[BKS (force field)] O2Si [I41/amd]: relative energy (rutile phase = 0) = -39.58 meV atom⁻¹